According to GGA-PBEsol, monoclinic Co3IrGe4 (space group C2/m) has a density of states within about 0.2 eV of the Fermi energy of 0.568 states/eV per atom, a G_Hill of 78.68 GPa, an aggregate Young's modulus Y (VRH) of 203.0 GPa, a Poisson's ratio (Voigt–Reuss–Hill average) of 0.290, a longitudinal wave speed c_L in a polycrystal of 5.140 km s⁻¹ and a polycrystalline shear wave velocity of 2.795 km s⁻¹.
According to mBEEF, CuIn3Sb3 (space group Fmm2) has a density of states within about 0.2 eV of the Fermi energy of 0.483 states/eV per atom.
At the r²SCAN level, Mn6ZnSnN2 (space group P4/mmm) (+1% uniaxial strain along [100]) shows a density of states within about 0.2 eV of the Fermi energy of 0.497 states/eV per atom, a spin polarization ratio near the Fermi energy of -47.29 %, a largest on-site spin moment of 3.531 μB, an E(ε) − E(0) of 0.724 meV atom⁻¹ and a uniaxial stress σ (positive in tension) of 1.689 GPa.
According to MS2, orthorhombic MoPd (space group Pmma) has a density of states within about 0.2 eV of the Fermi energy of 0.755 states/eV per atom and a Fermi velocity averaged over the Fermi surface of 3.827 10⁵ m/s.
According to HSE, tetragonal GdSnO (space group P4/nmm) has a density of states within about 0.2 eV of the Fermi energy of 0.163 states/eV per atom, a spin polarization ratio near the Fermi energy of 1.00 % and a largest on-site spin moment of 6.861 μB.
At the LDA level, Mo4AlGeC2 (space group P-6m2) (+2.4% biaxial strain in the (10-10) plane) shows a density of states within about 0.2 eV of the Fermi energy of 0.610 states/eV per atom.
According to LDA, orthorhombic RbNaAuBr4 (space group Pmmm) has a density of states within about 0.2 eV of the Fermi energy of 0.241 states/eV per atom.
According to r²SCAN+SOC, tetragonal SrPt2PbGe (space group P4/nmm) has a density of states within about 0.2 eV of the Fermi energy of 0.459 states/eV per atom.
According to MS0, tetragonal CrNi6Ge (space group P4/mmm) has a density of states within about 0.2 eV of the Fermi energy of 0.788 states/eV per atom, a spin polarization ratio near the Fermi energy of 8.28 % and a largest on-site spin moment of 2.414 μB.
According to GGA-PBEsol, a sheet of MoSn3Se8 (remark: not the ground state) has a density of states within about 0.2 eV of the Fermi energy of 0.358 states/eV per atom, a spin polarization ratio near the Fermi energy of 49.76 % and a largest on-site spin moment of 0.519 μB.
According to HSE, cubic TiCu5 (space group F-43m) (+1.5% uniaxial strain along [110]) has a density of states within about 0.2 eV of the Fermi energy of 0.489 states/eV per atom, an E(ε) − E(0) of 1.525 meV atom⁻¹ and a uniaxial stress σ (positive in tension) of 2.494 GPa.
According to GAM, monoclinic Cu3AsCl3 (space group Pm) has a density of states within about 0.2 eV of the Fermi energy of 0.152 states/eV per atom.
According to HSE, orthorhombic Si2CSn (space group Ama2) has a density of states within about 0.2 eV of the Fermi energy of 0.272 states/eV per atom.
At the HISS level, orthorhombic Ta2TiMoSi4 (space group Pmm2) (+1% uniaxial strain along [010], other dimensions held) shows a density of states within about 0.2 eV of the Fermi energy of 0.300 states/eV per atom, an E(ε) − E(0) of 2.128 meV atom⁻¹ and a uniaxial stress σ (positive in tension) of 3.877 GPa.
At the r²SCAN level, tetragonal CrCoPt2 (space group P4/mmm) (+1.5% biaxial strain in the (001) plane) shows a density of states within about 0.2 eV of the Fermi energy of 1.105 states/eV per atom, a spin polarization ratio near the Fermi energy of -22.99 % and a largest on-site spin moment of 3.063 μB.
According to HISS, MoPt2-type VNi2 (+1.2% biaxial strain in the (001) plane) has a density of states within about 0.2 eV of the Fermi energy of 0.558 states/eV per atom, a Fermi velocity averaged over the Fermi surface of 5.411 10⁵ m/s, an E(ε) − E(0) of 4.196 meV atom⁻¹ and an average in-plane stress (σ_xx + σ_yy)/2 (tensile > 0) of 5.045 GPa.